DFT results

Formula  System  Theory  Remark  Result
amorphous InGaZnO4  O atom (bonded to 1 In and 3 Zn; 3.26 Å from the defect) at interstitial H (charge +1; as a hydroxyl; nearest metals Ga at 2.4 Å, Zn at 2.5 Å, Zn at 2.7 Å, Zn at 2.8 Å and Ga at 3.0 Å)  LAK on r²SCAN geometries  such values missed their lab check; a learned potential made the glass  ¹⁷O quadrupole coupling C_Q (eQV_zz/h) 1.64 MHz
amorphous phase of In-Ga-Zn-O with 1:3:2 cation stoichiometry  O atom (bonded to 1 In, 1 Ga and 1 Zn; 1.85 Å from the defect) at interstitial H (charge -1; as a hydroxyl; nearest metals Zn at 2.5 Å, In at 2.7 Å, Ga at 2.8 Å, In at 2.8 Å and In at 3.0 Å)  DFT (r2SCAN)  such values missed their lab check; a learned potential made the glass; metals trap two of the electrons, and in HSE06 such forms are almost never as stable as charge +1; includes a lasting rearrangement of the glass  ¹⁷O quadrupole coupling C_Q (eQV_zz/h) 3.49 MHz; asymmetry η_Q of the quadrupole coupling tensor 0.37
amorphous In-Ga-Zn oxide (In:Ga:Zn = 1:1:4)  O atom (bonded to 1 Ga and 3 Zn; 3.00 Å from the defect) at an O vacancy holding two H (charge 0; as two H on metals; the missing O was bonded to 1 Ga and 2 Zn; nearest metals Zn at 1.8 Å, Zn at 1.9 Å, Ga at 2.4 Å, Zn at 3.3 Å and Ga at 3.3 Å)  LAK on r²SCAN geometries  such values missed their lab check; a learned potential made the glass  ¹⁷O quadrupole coupling C_Q (eQV_zz/h) 2.22 MHz
amorphous indium gallium oxide with an atomic In:Ga ratio of 1:5  O atom (bonded to 3 Ga; 3.14 Å from the defect) at interstitial H (charge -1; as H on metal; nearest metals Ga at 1.5 Å, Ga at 2.5 Å, In at 2.5 Å, Ga at 3.0 Å and Ga at 3.2 Å)  HSE06 on r²SCAN geometries  such values missed their lab check; a learned potential made the glass; usually not the lowest form at this charge; includes a lasting rearrangement of the glass  ¹⁷O quadrupole coupling C_Q (eQV_zz/h) 4.72 MHz
amorphous indium zinc oxide with an atomic In:Zn ratio of 1:3  O atom (bonded to 1 In and 3 Zn; 2.92 Å from the defect) at interstitial H (charge -1; as H on metal; nearest metals Zn at 1.7 Å, Zn at 1.7 Å, Zn at 2.9 Å, In at 2.9 Å and Zn at 3.1 Å)  DFT (r2SCAN)  such values missed their lab check; a learned potential made the glass; usually not the lowest form at this charge  ¹⁷O quadrupole coupling C_Q (eQV_zz/h) 2.13 MHz; asymmetry η_Q of the quadrupole coupling tensor 0.78
amorphous indium zinc oxide with an atomic In:Zn ratio of 5:1  O atom (bonded to 4 In at 2.11 to 2.29 Å), defect-free, quenched sample 2  r²SCAN with semicore states  such values missed their lab check; a learned potential made the glass  ¹⁷O quadrupole coupling C_Q (eQV_zz/h) 3.10 MHz
amorphous In-Ga oxide (In:Ga = 1:1)  O atom (bonded to 2 In and 2 Ga at 1.88 to 2.40 Å), defect-free, quenched sample 4  r²SCAN with semicore states  such values missed their lab check; a learned potential made the glass  ¹⁷O quadrupole coupling C_Q (eQV_zz/h) -2.10 MHz
amorphous In-Ga-Zn oxide (In:Ga:Zn = 1:1:2)  O atom (bonded to 1 Ga and 3 Zn; 2.60 Å from the defect) at interstitial H (charge -1; as H on metal; nearest metals Ga at 1.6 Å, Zn at 1.9 Å, Zn at 2.3 Å, In at 3.0 Å and Zn at 3.2 Å)  HSE06 on r²SCAN geometries  such values missed their lab check; a learned potential made the glass; usually not the lowest form at this charge; includes a lasting rearrangement of the glass  ¹⁷O quadrupole coupling C_Q (eQV_zz/h) -1.55 MHz
amorphous In-Ga-Zn oxide (In:Ga:Zn = 2:1:1)  O atom (bonded to 3 In; 3.11 Å from the defect) at an O vacancy holding one H (charge -1; as H on metal; the missing O was bonded to 3 In and 1 Ga; nearest metals In at 1.8 Å, In at 2.4 Å, Ga at 2.6 Å, In at 3.5 Å and In at 3.6 Å)  DFT (r2SCAN)  such values missed their lab check; a learned potential made the glass; it may ionize in a larger cell; metals trap two of the electrons, and in HSE06 such forms are almost never as stable as charge +1; includes a lasting rearrangement of the glass  ¹⁷O quadrupole coupling C_Q (eQV_zz/h) 4.62 MHz; asymmetry η_Q of the quadrupole coupling tensor 0.64
amorphous indium gallium oxide with an atomic In:Ga ratio of 2:1  O atom (bonded to 4 In; 2.40 Å from the defect) at interstitial H (charge +1; as a hydroxyl; nearest metals In at 2.5 Å, In at 2.6 Å, Ga at 2.6 Å, In at 2.6 Å and In at 2.7 Å)  HSE06 on r²SCAN geometries  such values missed their lab check; a learned potential made the glass  ¹⁷O quadrupole coupling C_Q (eQV_zz/h) 2.78 MHz
amorphous phase of In-Ga-Zn-O with 3:1:2 cation stoichiometry  O atom (bonded to 3 In and 1 Zn at 2.04 to 2.34 Å), defect-free, quenched sample 5  DFT (r2SCAN)  such values missed their lab check; a learned potential made the glass  ¹⁷O quadrupole coupling C_Q (eQV_zz/h) -2.86 MHz; asymmetry η_Q of the quadrupole coupling tensor 0.75
amorphous phase of In-Ga-Zn-O with 1:2:1 cation stoichiometry  O atom (bonded to 1 Ga and 3 Zn; 3.31 Å from the defect) at interstitial H (charge +1; as a hydroxyl; nearest metals Zn at 2.4 Å, Ga at 2.4 Å, In at 2.4 Å, Ga at 2.8 Å and In at 2.8 Å)  DFT (r2SCAN)  such values missed their lab check; a learned potential made the glass  ¹⁷O quadrupole coupling C_Q (eQV_zz/h) -2.10 MHz; asymmetry η_Q of the quadrupole coupling tensor 0.60
amorphous phase of In-Ga-Zn-O with 5:1:6 cation stoichiometry  O atom (bonded to 2 In, 1 Ga and 1 Zn; 2.70 Å from the defect) at an O vacancy holding two H (charge 0; as two H on metals; the missing O was bonded to 3 In; nearest metals In at 2.0 Å, In at 2.4 Å, In at 2.5 Å, In at 2.6 Å and In at 3.1 Å)  DFT (r2SCAN)  such values missed their lab check; a learned potential made the glass; includes a lasting rearrangement of the glass  ¹⁷O quadrupole coupling C_Q (eQV_zz/h) -2.74 MHz; asymmetry η_Q of the quadrupole coupling tensor 0.56
amorphous In2O3  O atom (bonded to 3 In; 3.21 Å from the defect) at an O vacancy holding one H (charge +1; as H on metal; the missing O was bonded to 4 In; nearest metals In at 1.9 Å, In at 2.2 Å, In at 2.3 Å, In at 2.5 Å and In at 3.7 Å)  DFT (r2SCAN)  such values missed their lab check; a learned potential made the glass  ¹⁷O quadrupole coupling C_Q (eQV_zz/h) 4.43 MHz; asymmetry η_Q of the quadrupole coupling tensor 0.53
amorphous phase of In-Ga-Zn-O with 1:3:6 cation stoichiometry  O atom (neighbours Ga at 1.84 Å (which has 4 O), Ga at 1.88 Å (4 O), Zn at 1.98 Å (4 O); 3.63 Å from the defect) at an O vacancy (charge 0; the missing O was bonded to 2 Ga and 1 Zn; nearest metals Ga at 1.3 Å, Ga at 1.3 Å, Zn at 3.0 Å, Zn at 3.0 Å and Zn at 3.5 Å)  HSE06 on r²SCAN geometries  such values missed their lab check; a learned potential made the glass; includes a lasting rearrangement of the glass  ¹⁷O quadrupole coupling C_Q (eQV_zz/h) 5.86 MHz; asymmetry η_Q of the quadrupole coupling tensor 0.67
amorphous phase of In-Ga-Zn-O with 4:2:3 cation stoichiometry  O atom (bonded to 1 In and 3 Zn; 2.95 Å from the defect) at an O vacancy (charge +2; the missing O was bonded to 1 In, 1 Ga and 1 Zn; nearest metals Zn at 2.2 Å, In at 2.2 Å, Ga at 2.3 Å, Zn at 3.3 Å and In at 3.4 Å)  HSE06 on r²SCAN geometries  such values missed their lab check; a learned potential made the glass; the sign means little, as η is near 1  ¹⁷O quadrupole coupling C_Q (eQV_zz/h) 1.98 MHz
amorphous phase of In-Ga-Zn-O with 1:4:1 cation stoichiometry  O atom (bonded to 3 Ga at 1.82 to 2.11 Å), defect-free, quenched sample 2  LAK on r²SCAN geometries  such values missed their lab check; a learned potential made the glass  ¹⁷O quadrupole coupling C_Q (eQV_zz/h) 5.61 MHz
amorphous phase of In-Ga-Zn-O with 2:3:1 cation stoichiometry  O atom (bonded to 1 In and 2 Ga; 2.57 Å from the defect) at interstitial H (charge -1; as a hydroxyl; nearest metals Ga at 2.5 Å, Ga at 2.7 Å, In at 2.8 Å, In at 3.0 Å and Ga at 3.2 Å)  HSE06 on r²SCAN geometries  such values missed their lab check; a learned potential made the glass; it may ionize in a larger cell; metals trap two of the electrons, and in HSE06 such forms are almost never as stable as charge +1; the sign means little, as η is near 1  ¹⁷O quadrupole coupling C_Q (eQV_zz/h) 5.38 MHz
amorphous indium zinc oxide with an atomic In:Zn ratio of 1:1  O atom (bonded to 1 In and 3 Zn; 3.57 Å from the defect) at interstitial H (charge +1; as a hydroxyl; nearest metals Zn at 2.3 Å, Zn at 2.5 Å, In at 2.6 Å, Zn at 2.9 Å and In at 2.9 Å)  HSE06 on r²SCAN geometries  such values missed their lab check; a learned potential made the glass; the sign means little, as η is near 1  ¹⁷O quadrupole coupling C_Q (eQV_zz/h) -1.65 MHz
amorphous phase of In-Ga-Zn-O with 5:1:3 cation stoichiometry  O atom (bonded to 1 Ga and 2 Zn; to 1 In, 1 Ga and 2 Zn without the defect; 2.96 Å from the defect) at interstitial H (charge -1; as H on metal; nearest metals Zn at 1.6 Å, Zn at 1.7 Å, Zn at 2.9 Å, In at 2.9 Å and Ga at 3.0 Å)  HSE06 on r²SCAN geometries  such values missed their lab check; a learned potential made the glass; usually not the lowest form at this charge  ¹⁷O quadrupole coupling C_Q (eQV_zz/h) -2.45 MHz
amorphous In-Ga-Zn oxide (In:Ga:Zn = 2:2:1)  O atom (bonded to 2 Ga and 1 Zn at 1.85 to 2.02 Å), defect-free, quenched sample 4  DFT (r2SCAN)  such values missed their lab check; a learned potential made the glass  ¹⁷O quadrupole coupling C_Q (eQV_zz/h) 4.07 MHz; asymmetry η_Q of the quadrupole coupling tensor 0.68
amorphous Ga-Zn oxide (Ga:Zn = 1:2)  O atom (bonded to 3 Ga at 1.84 to 2.00 Å), defect-free, quenched sample 1  HSE06 on r²SCAN geometries  such values missed their lab check; a learned potential made the glass  ¹⁷O quadrupole coupling C_Q (eQV_zz/h) 5.03 MHz